Simulation summary

Q: What does DFT-r2SCAN give for the (110) surface of MgAl₂SnN₄ (No. 31)?
A: The VBM depth below vacuum is 5.43 eV.

Q: What does DFT-r2SCAN give for the (102) surface of Be2GeSiN4 (I-42m)?
A: The VBM depth below vacuum is 6.31 eV.

Task: estimate the DFT-r2SCAN result for the (110) surface of Pm₂Zr₂O₇ (No. 40) (remark: 4f levels left out).
Answer: VBM depth below vacuum 6.09 eV

Q: What does DFT-r2SCAN give for the (010) surface of BiAuO₂ (No. 15)?
A: The VBM depth below vacuum is 3.57 eV.

Q: What does r2SCAN+rVV10 give for the (100) surface of rock-salt SrO (Fm-3m)?
A: The VBM depth below vacuum is 3.78 eV.

Q: What does r2SCAN+rVV10 give for the (010) surface of Al₅As₃S₃ (No. 7)?
A: The VBM depth below vacuum is 6.03 eV.

Task: estimate the r2SCAN+rVV10 result for the (0001) surface of Ba₂NI (No. 166).
Answer: VBM depth below vacuum 5.20 eV

Task: estimate the DFT-r2SCAN result for the (010) surface of Li₅NbO₅ (No. 12).
Answer: VBM depth below vacuum 5.73 eV